DFT results

1. amorphous InGaZnO4 (cooled at 270 K/ps), O atom (neighbours Ga at 1.88 Å (which has 5 O), In at 2.15 Å (5 O), Ga at 2.15 Å (5 O); 2.63 Å from the defect) at an O vacancy holding one H (charge +1; as H on metal; the missing O was bonded to 1 In, 1 Ga and 2 Zn; nearest metals Ga at 1.9 Å, In at 2.2 Å, Zn at 2.3 Å, Zn at 2.5 Å and Zn at 3.6 Å): HSE06 ΔSCF on r2SCAN geometries (remark: not checked against measurements; a learned potential made the glass; includes a lasting rearrangement of the glass; without the cell's charged background, about 0.2 eV higher per unit of positive charge) O 1s XPS binding energy shift vs. the mean over O atoms in the defect-free film -0.25 eV